Computed values

Compound & Space group & Case & Theory & Remark & Result \\
\hline
Ca₂PdAu intermetallic & Fm3̄m, #225 & (110) surface plane, slab thickness = 12.5 Å & r2SCAN+SOC & doubtful & density of electronic states g(E) within roughly 0.2 eV on either side of the Fermi level 0.530 states/eV per atom \\
NpSb & Fm-3m & (001) surface, 12.2 Å film & PBEsol & - & density of electronic states g(E) within roughly 0.2 eV on either side of the Fermi level 3.921 states/eV per atom; DOS spin polarization near E_F 96.43 %; maximum spin magnetic moment on a single atom 3.646 μB \\
Pd₄AuSn intermetallic & C2/m, #12 & - & LDA & - & density of electronic states g(E) within roughly 0.2 eV on either side of the Fermi level 0.418 states/eV per atom \\
Ru2RhNi2Al5 & P4mm & (110) surface, 6.3 Å film & r²SCAN & - & density of electronic states g(E) within roughly 0.2 eV on either side of the Fermi level 0.450 states/eV per atom \\
titanium molybdenum nitride (Ti₄MoN₄) & I4/m, #87 & (001) surface plane, slab thickness = 8.4 Å & r²SCAN & - & density of electronic states g(E) within roughly 0.2 eV on either side of the Fermi level 0.458 states/eV per atom \\
NbPt intermetallic & - & thin film exposing the (100) face, ~9 Å thick, outermost Nb replaced by V & PBEsol+SOC & - & density of electronic states g(E) within roughly 0.2 eV on either side of the Fermi level 1.123 states/eV per atom; maximum spin magnetic moment on a single atom 0.592 μB; largest magnitude of the atomic orbital moment μ_L 0.021 μB \\
manganese silicide (Mn₅Si) & P6̄2m, #189 & (101̄0) surface plane, slab thickness = 3.7 Å & r²SCAN & doubtful: the cell isn't fully relaxed & density of electronic states g(E) within roughly 0.2 eV on either side of the Fermi level 0.981 states/eV per atom; DOS spin polarization near E_F -61.02 %; maximum spin magnetic moment on a single atom 4.092 μB \\
Pt2Pd5 & C2/m & - & HSE12s & - & density of electronic states g(E) within roughly 0.2 eV on either side of the Fermi level 1.283 states/eV per atom \\
yttrium palladium germanide (Y₂PdGe₂) & P4/mbm, #127 & (100) surface plane, slab thickness = 6.8 Å & HSE06 & doubtful & density of electronic states g(E) within roughly 0.2 eV on either side of the Fermi level 0.285 states/eV per atom \\
MnPt3Cu & Cmcm & - & PBEsol & not the ground state & density of electronic states g(E) within roughly 0.2 eV on either side of the Fermi level 0.800 states/eV per atom; DOS spin polarization near E_F 43.97 %; maximum spin magnetic moment on a single atom 3.398 μB \\
Mg3Zr4 & P63/m & (0001) surface, 12.4 Å film & HSE06 & - & density of electronic states g(E) within roughly 0.2 eV on either side of the Fermi level 0.750 states/eV per atom \\
Ta₅Nb₄Pt intermetallic & P4/mmm, #123 & - & HSE06 & - & density of electronic states g(E) within roughly 0.2 eV on either side of the Fermi level 0.875 states/eV per atom \\
Ta₅Mo₄Ni intermetallic & P4/mmm, #123 & (110) surface plane, slab thickness = 6.8 Å & PBEsol & - & density of electronic states g(E) within roughly 0.2 eV on either side of the Fermi level 1.046 states/eV per atom \\
Mg₃PtAu₂ intermetallic & P4/mmm, #123 & (101) surface plane, slab thickness = 9.1 Å & r2SCAN+SOC & - & density of electronic states g(E) within roughly 0.2 eV on either side of the Fermi level 0.333 states/eV per atom \\
Ru₂CoNi₂Al₃ intermetallic & R3m, #160 & (112̄0) surface plane, slab thickness = 8.2 Å & r²SCAN & - & density of electronic states g(E) within roughly 0.2 eV on either side of the Fermi level 0.521 states/eV per atom; DOS spin polarization near E_F -23.17 %; maximum spin magnetic moment on a single atom 2.228 μB \\
Hf₅PtZn₄ intermetallic & P4/mmm, #123 & - & SOGGA & - & density of electronic states g(E) within roughly 0.2 eV on either side of the Fermi level 0.545 states/eV per atom \\